DFT results

HSE06@PBE predicts that the (11-20) surface of wurtzite AlP (space group P63mc) (15.4 Å film) has a theoretical band gap of 2.65 eV. When bulk AlP (phase not stated) is measured, the band gap is 2.45 eV (approximate).

PBEsol gives Ba3SrTiCoO8 (space group Amm2) a mean distance from Ba to its 9 nearest neighbours of 2.730 Å.

MS1 gives GaAlS2Se (space group Cmc21) a hole mass (harmonic mean over directions) of 0.917 m_e.

rev-vdW-DF2 predicts that a neutral I vacancy in La2PbI2 (space group P-3m1) (35-atom cell, from the pure elements) (remark: doubtful: it includes the strain energy of another functional's geometry) has a formation energy of 3.41 eV.

PBEsol predicts that HgGa2Se2(010) (space group C2/m) (9.3 Å slab) has an ionization potential of 5.01 eV.

HSE06 gives neutral xenon at an interstitial site (Xe_i) in K2CdPbO4 (space group P2/m) (32-atom cell, chemical potentials of the pure elements) (remark: doubtful: it includes the strain energy of another functional's geometry) a formation energy of 5.59 eV.

PBEsol predicts that EuNiSi2(001) (space group Cmcm) (6.0 Å slab) (remark: not the ground state) has a mean distance to the nearest neighbour of 2.482 Å, a distance between the film's outermost nuclei of 4.207 Å and a shortest distance between two atoms of 2.266 Å.

PBEsol predicts that FeB-type ZrGe(110) (6.8 Å slab) has a density of states within about 0.2 eV of the Fermi level of 0.675 states/eV per atom.

PET-OMat-S (machine-learned potential) predicts that BaAu2SnSe2S2 (space group C2) has a bulk modulus of 24 GPa.

PBEsol predicts that the (110) surface of TiNbPdZn (space group P4mm) (4.0 Å film) has a theoretical band gap of 0.00 eV.

PBEsol gives a film, in (010) orientation, of ZrTaC2 (around 9 angstroms thick, outermost tantalum swapped out for molybdenum) a work function of 3.64 eV.

PBEsol gives In substituting for Nb in rhombohedral KNbO3 (space group R3m) (1 in 7) (remark: doubtful) a net spin moment of the cell of 1.999 μB.

HSE12s gives Mg8Au3Bi2(010) (space group Cmmm) (21.9 Å slab) a work function of 4.47 eV.

r2SCAN+D3(BJ) gives HfTaSe (space group P4/nmm) a volume of 19.7 Å³/atom.

r²SCAN predicts that an aluminum atom occupying an indium lattice site (Al_In) in B2 RhIn (1 in every 16 substituted) has a substitution energy of -0.88 eV.

PBEsol gives a thallium atom occupying a mercury lattice site (Tl_Hg) in MgHgZnSe3 (space group P3m1) (1 in every 4 substituted) a substitution energy of 0.56 eV.

r²SCAN predicts that neutral antisite scandium on the ruthenium sublattice (Sc_Ru) in ScRuGa (space group P-62m) (27 atoms/cell) has a mean outward shift of the defect site's first shell of neighbours of 0.066 Å and a largest shift of a host atom of 0.193 Å.

r²SCAN predicts that a lead atom occupying a gallium lattice site (Pb_Ga) (site 4 of 4) in Ga4BNP4 (space group R3m) (1 in every 12 substituted) has a lattice constant a of 3.646 Å, a lattice constant c of 44.70 Å, a mean distance from the doped site to its 4 nearest neighbours of 2.555 Å and a change in volume per atom of 2.993 %.

LDA gives a neutral vacant tungsten site (Va_W) in CoNiW2P4 (space group P-3m1) (32-atom cell, chemical potentials of the pure elements) (remark: doubtful: it includes the strain energy of another functional's geometry) a formation energy of 2.86 eV.

HSE06 predicts that CaYRh4Sn2(11-20) (space group P-6m2) (6.7 Å slab) has a work function of 3.76 eV.

LDA gives the (100) surface of BaAg2HfSe4 (space group I222) (10.0 Å film) (remark: doubtful: it includes the strain energy of another functional's geometry) a surface energy of 0.54 J/m2.

HSEsol predicts that Nb2GaC MAX phase (space group P63/mmc) has a density of states within about 0.4 eV of the Fermi level of 0.308 states/eV per atom.

r²SCAN gives MgZrNi2(010) (space group Amm2) (6.7 Å slab) a mean distance to the nearest neighbour of 2.479 Å, a distance between the film's outermost nuclei of 5.095 Å and a shortest distance between two atoms of 2.362 Å.

PBEsol predicts that the (11-20) surface of TaMo5 (space group P-3m1) (8.9 Å film) (remark: doubtful) has a density of states within about 0.2 eV of the Fermi level of 0.759 states/eV per atom.